Simulation summary

Ba<sub>4</sub>GeO<sub>6</sub> (R-3c, no. 167) was studied in r²SCAN, where its calculated smallest direct gap equals 2.70 eV.